Computed values

- CaBi$_{2}$O$_{4}$ in #12, (100) surface plane: r2SCAN meta-GGA surface energy 0.1 J m-2
- Zn$_{3}$Se$_{2}$S in #9, (101) surface plane: r2SCAN meta-GGA surface energy 0.5 J m-2
- Nb$_{4}$NiGa in #124, (332) surface plane, non-spin-polarized: r2SCAN meta-GGA work function Φ 4.2 eV
- Sr$_{4}$Cu$_{2}$O$_{7}$ in #14: r2SCAN meta-GGA electron polaron level depth (E$_{CBM}$ − ε$_{pol}$) 0.39 eV, electron self-trapping energy 0.13 eV, electron self-trapping energy at a metal or metalloid site 0.13 eV
- Sr$_{3}$PtP$_{4}$ in #71: DFT (PBEsol) bulk elastic modulus 65 GPa
- ordered Zr$_{0.25}$Ti$_{0.75}$N in #65: DFT (PBEsol) mass density 6.06 g cm⁻³, energy above the convex hull of competing phases 49 meV atom⁻¹, electronic DOS g(E$_{F}$) 0.41 per eV per atom
- SrNi$_{4}$Bi$_{12}$ in #204: OFR2 magnetic moment per atom 0.0 Bohr magnetons per atom
- Ag$_{2}$CdGeTe$_{2}$S$_{2}$ in #5: HSE06 hybrid DFT computed smallest direct band-gap energy E$_{g}$,dir 1.09 eV
- ZrVW in #74, (121) surface plane: r2SCAN meta-GGA (remark: on (121), with the saddle 0.85 eV below the gas) r2SCAN H$_{2}$O(g) dissociative chemisorption barrier 0.00 eV
- K$_{4}$Sn$_{3}$Se$_{8}$ in #68, (100) surface plane: r2SCAN+rVV10 surface energy 0.3 J m-2
- α-Gd$_{2}$Mo$_{3}$O$_{12}$, (010) surface plane: r2SCAN meta-GGA E$_{vac}$ − E$_{VBM}$ 8.0 eV
- TeSO$_{4}$ in #9: r2SCAN meta-GGA depth of the hole polaron level 2.46 eV, stabilisation energy of the self-trapped hole relative to the delocalised hole 0.99 eV